First-principles data

DFT (PBE) predicts that cubic O₆PbSrTi₂ in #225 has an average electron effective mass of 0.63 m₀.
PBE+D3 predicts that SnSiSe4 in P2 (remark: doubtful) has an average electron effective mass of 1.04 m₀.
r2SCAN meta-GGA predicts that orthorhombic HfO₅W in #26 (remark: doubtful) has an average electron effective mass of 1.02 m₀.
DFT-LDA gives Sn2Pt2S7Se in P3m1 (-2.25% biaxial strain in the (0001) plane, other dimensions held) an average electron effective mass of 0.35 m₀.
DFT-LDA predicts that ZnSnO2 in P4mm has an average electron effective mass of 0.34 m₀.
rVV10 predicts that calcite-type cadmium carbonate has an average electron effective mass of 0.54 m₀.
DFT (PBEsol) gives A-type scandia an average electron effective mass of 0.90 m₀.
r²SCAN+SOC predicts that BeLa2Sb2Te in P-6m2 (at 1.5 GPa) has an average electron effective mass of 0.55 m₀.